When the (010) surface of SnGeO4 (space group Cmmm) (9.8 Å film) is calculated with DFT (PBE), the electron affinity χ is 6.50 eV.
We ran PBE+D3(BJ) on a sheet of MoSeTe (space group R3m) (1 layer) (remark: doubtful) and found that its electron affinity χ is 4.10 eV.
We ran rev-vdW-DF2 on an isolated sheet of SiP₂ (space group Pbam) (layer count 1) and found that its electron affinity χ is 4.26 eV.
We ran DFT-LDA on the (1 1 0) face of Cd₃SeS₂ (space group Cmc2₁) (12.6 Å thick film) and found that its electron affinity χ is 4.70 eV.
When the (100) surface of Mg6SiGe2 (space group Immm) (4.5 Å film) is calculated with DFT (PBE), the electron affinity χ is 3.40 eV.
When the Hf(Zr)⁰ defect in a sheet of HfZrSnSe₆ (simulation box of 36 atoms) is calculated with DFT (PBE), the electron affinity χ is 5.65 eV.
We ran DFT-LDA on a thin film exposing the (010) face of ordered In₀.₅Ga₀.₅N (thickness ≈ 12 Å, indices referred to the ordered cell, Sc substituted for the outermost In) and found that its electron affinity χ is 2.78 eV.
We ran PBE+D4 on the (1 0 1) face of Bi₂O₂Te (space group I4/mmm) (11.5 Å thick film) and found that its electron affinity χ is 3.49 eV.
We ran DFT (r2SCAN) on the (1 0 0) face of alpha-CdSO₄ (6.5 Å thick film) and found that its electron affinity χ is 4.28 eV.
We ran DFT-LDA on an isolated sheet of BiSbTe₃ (space group R3m) (2 monolayers) and found that its electron affinity χ is 4.67 eV.
We ran DFT (PBE) on the (0001) surface of Sn (space group P63/mmc) (3.8 Å film, hydrogen-capped) and found that its electron affinity χ is 4.57 eV.
We ran DFT (PBEsol) on the (1 0 0) face of ordered InTe₀.₅S₀.₅ (space group Pmn2₁) (6.4 Å thick film) and found that its electron affinity χ is 4.90 eV.
When the (112̄0) face of ordered Cd₀.₄Zn₀.₆S₀.₆Se₀.₄ (space group R3m) (8.0 Å thick film) is calculated with DFT (PBEsol), the electron affinity χ is 4.01 eV.
We ran DFT (PBE) on the (1 1 0) face of LiPN₂ (space group I4̄2d) (8.1 Å thick film) and found that its electron affinity χ is 3.19 eV.
When an isolated sheet of In₆Te₃Se₂S is calculated with DFT (PBEsol) (remark: doubtful), the electron affinity χ is 4.18 eV.
When the (1 1 0) face of Al₃PN₂ (space group Cmc2₁) (5.0 Å thick film) is calculated with DFT (PBE), the electron affinity χ is 3.91 eV.